Simulation summary

| Formula | Symmetry | Method | Result |
|---|---|---|---|
| MnSc₂VO₆ | No. 1 | r2SCAN+U | 45 component of the elastic stiffness tensor in Voigt notation -1.0 GPa; 46 component of the elastic stiffness tensor in Voigt notation 4.0 GPa; 56 component of the elastic stiffness tensor in Voigt notation 11.5 GPa |
| Y₅As₄S | No. 71 | r2SCAN meta-GGA | 44 component of the elastic stiffness tensor in Voigt notation 45.6 GPa; 55 component of the elastic stiffness tensor in Voigt notation 83.3 GPa; 66 component of the elastic stiffness tensor in Voigt notation 46.4 GPa |
| CsBiSiS₄ | No. 14 | r2SCAN+rVV10 | 46 component of the elastic stiffness tensor in Voigt notation -1.6 GPa |
| SrLa₂WO₇ | No. 14 | r2SCAN meta-GGA | 44 component of the elastic stiffness tensor in Voigt notation 47.0 GPa; 55 component of the elastic stiffness tensor in Voigt notation 67.4 GPa; 66 component of the elastic stiffness tensor in Voigt notation 69.2 GPa; 15 component of the elastic stiffness tensor in Voigt notation -4.7 GPa; 25 component of the elastic stiffness tensor in Voigt notation -3.6 GPa; 35 component of the elastic stiffness tensor in Voigt notation -17.3 GPa |
| Ge₂SbSe₃ | No. 11 | r2SCAN+rVV10 | 11 component of the elastic stiffness tensor in Voigt notation 31.3 GPa; 12 component of the elastic stiffness tensor in Voigt notation 15.2 GPa; 13 component of the elastic stiffness tensor in Voigt notation 16.5 GPa; 22 component of the elastic stiffness tensor in Voigt notation 98.1 GPa; 23 component of the elastic stiffness tensor in Voigt notation 18.8 GPa; 33 component of the elastic stiffness tensor in Voigt notation 27.6 GPa |
| MnCrO₃ | No. 2 | r2SCAN+U | 45 component of the elastic stiffness tensor in Voigt notation 0.9 GPa; 46 component of the elastic stiffness tensor in Voigt notation -6.6 GPa; 56 component of the elastic stiffness tensor in Voigt notation 5.4 GPa |
| Heusler ScNi₂Al | - | r2SCAN meta-GGA | 11 component of the elastic stiffness tensor in Voigt notation 210 GPa; 12 component of the elastic stiffness tensor in Voigt notation 112 GPa; 44 component of the elastic stiffness tensor in Voigt notation 82.1 GPa |
| Nb₃V(PO₄)₆ | No. 1 | r2SCAN+U | 11 component of the elastic stiffness tensor in Voigt notation 161 GPa; 12 component of the elastic stiffness tensor in Voigt notation 46.0 GPa; 13 component of the elastic stiffness tensor in Voigt notation 56.6 GPa; 22 component of the elastic stiffness tensor in Voigt notation 156 GPa; 23 component of the elastic stiffness tensor in Voigt notation 55.7 GPa; 33 component of the elastic stiffness tensor in Voigt notation 69.7 GPa |
| FePt₃ | No. 59 | r2SCAN meta-GGA | 11 component of the elastic stiffness tensor in Voigt notation 377 GPa; 12 component of the elastic stiffness tensor in Voigt notation 169 GPa; 13 component of the elastic stiffness tensor in Voigt notation 189 GPa; 22 component of the elastic stiffness tensor in Voigt notation 357 GPa; 23 component of the elastic stiffness tensor in Voigt notation 194 GPa; 33 component of the elastic stiffness tensor in Voigt notation 350 GPa |
| Er4Ni2InGe4 | C2/m | r2SCAN meta-GGA | 46 component of the elastic stiffness tensor in Voigt notation 6.2 GPa |
| Y5PTe5 | C2/m | r2SCAN+rVV10 | 46 component of the elastic stiffness tensor in Voigt notation 0.6 GPa |
| Tm₅Ir₂ | No. 15 | r2SCAN meta-GGA | 44 component of the elastic stiffness tensor in Voigt notation 39.5 GPa; 55 component of the elastic stiffness tensor in Voigt notation 38.5 GPa; 66 component of the elastic stiffness tensor in Voigt notation 18.5 GPa; 15 component of the elastic stiffness tensor in Voigt notation 2.0 GPa; 25 component of the elastic stiffness tensor in Voigt notation -3.9 GPa; 35 component of the elastic stiffness tensor in Voigt notation 0.0 GPa |
| Mg6RhIn | R-3m | r2SCAN meta-GGA | 11 component of the elastic stiffness tensor in Voigt notation 105 GPa; 12 component of the elastic stiffness tensor in Voigt notation 46.5 GPa; 13 component of the elastic stiffness tensor in Voigt notation 23.5 GPa; 33 component of the elastic stiffness tensor in Voigt notation 130 GPa; 44 component of the elastic stiffness tensor in Voigt notation 21.7 GPa; 14 component of the elastic stiffness tensor in Voigt notation -23.1 GPa |
| Sc₈Ru₂Pd | No. 44 | r2SCAN meta-GGA | 11 component of the elastic stiffness tensor in Voigt notation 111 GPa; 12 component of the elastic stiffness tensor in Voigt notation 69.1 GPa; 13 component of the elastic stiffness tensor in Voigt notation 65.3 GPa; 22 component of the elastic stiffness tensor in Voigt notation 126 GPa; 23 component of the elastic stiffness tensor in Voigt notation 74.3 GPa; 33 component of the elastic stiffness tensor in Voigt notation 141 GPa |
| BaRu2Sb2 | I4/mmm | r2SCAN+rVV10 | 11 component of the elastic stiffness tensor in Voigt notation 160 GPa; 12 component of the elastic stiffness tensor in Voigt notation 63.0 GPa; 13 component of the elastic stiffness tensor in Voigt notation 53.3 GPa; 33 component of the elastic stiffness tensor in Voigt notation 54.4 GPa; 44 component of the elastic stiffness tensor in Voigt notation 44.2 GPa; 66 component of the elastic stiffness tensor in Voigt notation 66.5 GPa |
| TlIn5S6 | P21/m | r2SCAN+rVV10 | 46 component of the elastic stiffness tensor in Voigt notation 0.8 GPa |
| C₆H₆N₄O₈ | No. 2 | r2SCAN+rVV10 | 45 component of the elastic stiffness tensor in Voigt notation -1.1 GPa; 46 component of the elastic stiffness tensor in Voigt notation -2.3 GPa; 56 component of the elastic stiffness tensor in Voigt notation -0.6 GPa |
| Zr₄Ru₂In₅ | No. 10 | r2SCAN meta-GGA | 46 component of the elastic stiffness tensor in Voigt notation 2.0 GPa |
| Y₄MgAg₂Au | No. 166 | r2SCAN meta-GGA | 11 component of the elastic stiffness tensor in Voigt notation 104 GPa; 12 component of the elastic stiffness tensor in Voigt notation 55.8 GPa; 13 component of the elastic stiffness tensor in Voigt notation 44.1 GPa; 33 component of the elastic stiffness tensor in Voigt notation 112 GPa; 44 component of the elastic stiffness tensor in Voigt notation 25.9 GPa; 14 component of the elastic stiffness tensor in Voigt notation -3.9 GPa |
| ScZrFe₄ | No. 216 | r2SCAN meta-GGA | 11 component of the elastic stiffness tensor in Voigt notation 223 GPa; 12 component of the elastic stiffness tensor in Voigt notation 85.8 GPa; 44 component of the elastic stiffness tensor in Voigt notation 90.7 GPa |
| CaSnI₄ | No. 12 | r2SCAN+rVV10 | 44 component of the elastic stiffness tensor in Voigt notation 12.4 GPa; 55 component of the elastic stiffness tensor in Voigt notation 9.3 GPa; 66 component of the elastic stiffness tensor in Voigt notation 4.7 GPa; 15 component of the elastic stiffness tensor in Voigt notation -3.2 GPa; 25 component of the elastic stiffness tensor in Voigt notation 1.0 GPa; 35 component of the elastic stiffness tensor in Voigt notation -4.0 GPa |
| Hf₂IrAu₃ | No. 99 | r2SCAN meta-GGA | 11 component of the elastic stiffness tensor in Voigt notation 206 GPa; 12 component of the elastic stiffness tensor in Voigt notation 198 GPa; 13 component of the elastic stiffness tensor in Voigt notation 135 GPa; 33 component of the elastic stiffness tensor in Voigt notation 323 GPa; 44 component of the elastic stiffness tensor in Voigt notation 74.0 GPa; 66 component of the elastic stiffness tensor in Voigt notation 124 GPa |
| CaPO3 | P21/c | r2SCAN meta-GGA | 11 component of the elastic stiffness tensor in Voigt notation 122 GPa; 12 component of the elastic stiffness tensor in Voigt notation 14.9 GPa; 13 component of the elastic stiffness tensor in Voigt notation 14.4 GPa; 22 component of the elastic stiffness tensor in Voigt notation 32.4 GPa; 23 component of the elastic stiffness tensor in Voigt notation 31.9 GPa; 33 component of the elastic stiffness tensor in Voigt notation 70.5 GPa |
| C24H26Cl2N4O12 | P2/c | r2SCAN+rVV10 | 46 component of the elastic stiffness tensor in Voigt notation -7.9 GPa |